First-principles data

FeLa2N2 (space group I4/mmm) by r²SCAN → shear modulus 62.6 GPa, Young's modulus 159 GPa, Poisson ratio 0.27, density 6.82 g/cm³, hydrostatic bulk modulus 113 GPa, universal anisotropy index 0.15
Zn2Y7Te2 (space group Imm2) by r²SCAN → mean Bader basin volume (Y) 21.7 Å³, mean Bader basin volume (Zn) 36.9 Å³, mean Bader basin volume (Te) 41.1 Å³
C17H15ClCuN2O2 (space group P-1) by HSE → sizes of the largest moments within atomic spheres (Cu) 0.74 μB
Ti6InAl (space group P-6m2) by r²SCAN → states at the Fermi level per eV per atom of its element (Ti 3d) 0.50, states at the Fermi level per eV per atom of its element (In 5s) 0.005, states at the Fermi level per eV per atom of its element (In 5p) 0.089, states at the Fermi level per eV per atom of its element (Al 3p) 0.096
VB4O7 (space group Cmcm) by r²SCAN+U shifted to the HSE06 gap → refractive index at 589 nm (along a) 1.76, refractive index at 589 nm (along b) 1.75, refractive index at 589 nm (along c) 1.78
Ni2Sc2Y (space group P4/mbm) by r²SCAN → absorption of a small sphere in water (400 to 700 nm) 17 μm²/μm³, absorption of a small sphere in water (700 to 1350 nm) 4.9 μm²/μm³
Ag2BaSiTe2Se2 (space group C2) by r²SCAN+rVV10 → bulk modulus 33 GPa
Ta2TiTe4Se2 (space group P3m1) by r²SCAN+rVV10 → nearest neighbours (Ti–Se) 2.61 Å, nearest neighbours (Ta–Te) 2.79 Å
CuZn2In (space group P21/m) by r²SCAN → resistivity times mean free path along worst axis 12.1 ×10⁻¹⁶ Ω m²
CsCl-type AlIr by r²SCAN → electrons per atom (filled shells, Ir 5d) 8.2, band centre from the Fermi level (filled shells, Ir 5d) -4.29 eV, electrons per atom (filled shells, Al 3p) 2.1, band centre from the Fermi level (filled shells, Al 3p) -5.85 eV
Co2Zr2Ge2C (space group C2/m) by r²SCAN → magnetisation 0.24 T, spin polarisation at Fermi level 7 %
Cr2AgTe4 (space group Fd-3m) by r²SCAN+rVV10 → permittivity at 633 nm (ε1) 6.8, permittivity at 633 nm (ε2) 7.9
SrSe3 (space group Aea2) by HSE → calculated band gap 1.08 eV
InPt4Sm (space group F-43m) by r²SCAN (remark: metallic, and in good metals electrons carry most of the heat) → bulk over shear modulus 3.07, longitudinal sound speed 4.00 km/s, transverse sound speed 1.90 km/s, mean sound speed 2.14 km/s, Debye temperature 241 K, minimum lattice thermal conductivity 0.62 W/(m K)
Ce2N2Te (space group I4/mmm) by r²SCAN → mean Bader basin volume (Ce) 18.4 Å³, mean Bader basin volume (N) 13.1 Å³, mean Bader basin volume (Te) 39.3 Å³
Sn6PTe3Se2 (space group C2/m) by r²SCAN+rVV10 → calculated band gap with spin-orbit coupling 0.00 eV
Tl2Pd3Se2 (space group R-3m) by r²SCAN → interband ε2 (0.5 eV) 34, interband ε2 (0.75 eV) 26, interband ε2 (1 eV) 31, interband ε2 (1.25 eV) 22, interband ε2 (1.5 eV) 13, interband ε2 (2 eV) 9.4
ordered Zr0.5Ti0.5S2 (space group P-3m1) by r²SCAN+rVV10 → mean Bader charge (Zr) 2.15 e, mean Bader charge (Ti) 1.89 e, mean Bader charge (S) -1.01 e
Hf2GeSb (space group P6_3/mmc) by r²SCAN → field gradient Vzz (Hf) -7.24 ×10²¹ V/m², field gradient's asymmetry (Hf) 0.00, quadrupole coupling size (Hf) 590 MHz, highest NQR line (Hf) 126 MHz, field gradient Vzz (Ge) 2.22 ×10²¹ V/m², field gradient's asymmetry (Ge) 0.00
HfCu4Te4 (space group I-42m) by r²SCAN+rVV10 → electrons per atom (filled shells, Te 5p) 4.6, band centre from the valence band top (filled shells, Te 5p) -3.28 eV
HfAg3S4 (space group P-43m) by r²SCAN+rVV10 → bulk modulus 27 GPa
C7H9AuN4S2 (space group P-1) by r²SCAN + SOC → valence spin splitting 0.00 meV, valence spin splitting coefficient α 0.00 eV Å, conduction spin splitting 0.00 meV, conduction spin splitting coefficient α 0.00 eV Å
AlZn2Sc3 (space group P4/mmm) by r²SCAN → plasma frequency 3.60 eV, rms Fermi velocity 3.53 ×10⁵ m/s, resistivity times mean free path 15.7 ×10⁻¹⁶ Ω m², lowest plasma frequency 3.45 eV, highest plasma frequency 3.67 eV, resistivity times mean free path along best axis 14.5 ×10⁻¹⁶ Ω m²
Mg2Ir2Sn (space group Immm) by r²SCAN → bulk modulus 119 GPa